Computed values

| Crystal | Space group | System | Theory | Remark | Result |
|---|---|---|---|---|---|
| α-cristobalite SiO2(101) with a single-silanol density of 4.9 nm⁻² | - | reaction O-SiH2(NMe2)* + NH3 → O-SiH2(NH2)* + HNMe2 (co-reactant's ligand exchange; following O-H* + SiH2(NMe2)2 → O-SiH2(NMe2)* + HNMe2; the grafted Si is bonded to one O of the surface), 1.63 nm² cell | transition-state theory on HSE06-D3(BJ)//r2SCAN+rVV10 with a ωB97M-V cluster correction | r2SCAN+rVV10 missed its lab check on barriers; a higher saddle may lie on the way | log10 of the rate constant of crossing the barrier in s⁻¹ (from the adsorbed state, 300 °C) 3.2; log10 of the rate constant of crossing the barrier in s⁻¹ (from the adsorbed state, 400 °C) 4.2 |
| clean (110) GaP | - | reaction Sb(CH3)3(g) → Sb(CH3)2* + CH3* (dissociative adsorption; Sb(CH3)2 goes to the P atom and CH3 to the Ga atom) at two bonded surface atoms (bare Ga and bare P), 1.25 nm² cell | r2SCAN+rVV10 | this method missed its lab check on barriers; a higher saddle may lie on the way | activation barrier (from the adsorbed state) 1.78 eV; transition-state energy (relative to the separated reactants) 0.56 eV; reverse barrier 2.06 eV |
| α-aluminium oxide | R-3c, no. 167 | interstitial nickel (Ni_i), net spin 1 μB at charge +1 and 0 μB at charge 0 | DD-r2SCAN | one vibration describes it poorly; the carrier changes its orbital on the way; such barriers missed their lab check, and real ones can be far lower | Marcus capture barrier (electron capture at charge +1) 0.00 eV |
| interstitial H near the interface of amorphous La2O3 on amorphous HfO2 | - | 2.6 Å into the amorphous HfO2 from interface 1, bonded to 1 O at charge +1, bonded to 1 Hf + 2 La at charge -1 | HISS | one site in one model; the H stays a proton, with its electrons on the stack's own atoms; not converged with the cell's size; a charge may be bound only by the small cell; its depth differs with its charge; the same calculation in HSE06 missed its lab check | effective correlation energy U (charge 0) -2.92 eV |
| polar orthorhombic Hf0.75Zr0.25O2 (space group 29) with a cation-site Ti fraction of 3.12% | - | stress-free, one quasi-random Hf23Zr8TiO64 cell, single domain, axis 1 the long one and 3 along the polarization as counted from fluorite | HSE06 | not checked against measurements | elastic constant C44 94 GPa; elastic constant C55 82 GPa; elastic constant C66 128 GPa |
| bare monoclinic-phase ZrO2 (-111) substrate | - | C atom (bonded to 3 H and N; C-N 1.46 Å) of intact adsorbed Zr(NMe2)4, coverage 0.75 per nm² | r2SCAN ΔSCF on r2SCAN+rVV10 geometries | its lab check passed, but had no case like this; at best metastable, as a reacted form is lower | core-level C 1s binding energy (from the vacuum level of the adsorbate-free surface, calibrated to one measured line) 290.69 eV |
| interstitial Cl near the interface of SiO2 on Si3N4 | - | 2.5 Å into the amorphous SiO2 from interface 2, bonded to 1 N at charge +1, bonded to 1 Si at charge -1 | TASK | one site in one model; shallow levels aren't counted | stable charge with the Fermi level at the VBM of amorphous Si3N4 0.00 e; stable charge with the Fermi level at the CBM of amorphous Si3N4 -1 e |
| single hydrogen atom on the (111) face of palladium | - | - | r2SCAN+rVV10 | not checked against measurements; the slab's magnetism may be an artefact | adsorption energy from the free atom (negative if bound) -3.018 eV |